AsGa2Ni3 (space group Pnma), (101) facet, no spin
functional: r²SCAN
specific surface energy: 1.4 J m⁻²

As2O3 (space group Cc), (010) surface
functional: r²SCAN+rVV10
specific surface energy: 0.1 J m⁻²

palladium(II) disulfate (space group Cmcm), (100) facet
functional: r²SCAN+rVV10
specific surface energy: 0.1 J m⁻²

B4C3Ti3W2 (space group P-6m2), (10-11) facet
functional: r²SCAN
specific surface energy: 3.5 J m⁻²

Mn3O9Tc2Ti (space group Cc), (10-1) facet
functional: r²SCAN+U
remark: may be polar
specific surface energy: 1.5 J m⁻²

As4MoNb2Zr (space group Pm), (10-1) facet
functional: r²SCAN
specific surface energy: 1.3 J m⁻²

Al3Nb15Sn2 (space group R-3), (01-15) facet
functional: r²SCAN
specific surface energy: 2.1 J m⁻²

CoGaNi6 (space group P-6m2), (10-10) facet
functional: r²SCAN
specific surface energy: 2.1 J m⁻²

YCrRu (space group Imma), (101) surface
functional: r²SCAN
specific surface energy: 1.7 J m⁻²

FeHfNi4 (space group F-43m), (100) facet
functional: r²SCAN
specific surface energy: 2.4 J m⁻²

Co15Ni2Pd (space group P-31m), (0001) facet
functional: r²SCAN
specific surface energy: 2.0 J m⁻²

Ag3BiCl7 (space group Cm), (20-1) facet
functional: r²SCAN+rVV10
remark: may be polar
specific surface energy: 0.3 J m⁻²

HfMnO3 (space group P6_3cm), (11-20) facet
functional: r²SCAN+U
specific surface energy: 1.1 J m⁻²

Cr5Si3 (space group P6_3/mcm), (10-10) facet
functional: PBEsol
specific surface energy: 2.7 J m⁻²

Fe2Li2O9Ru2 (space group P3c1), (0001) facet
functional: r²SCAN
specific surface energy: 1.1 J m⁻²

beryllium aluminium oxide (space group Fd-3m), (210) facet
functional: r²SCAN
specific surface energy: 2.1 J m⁻²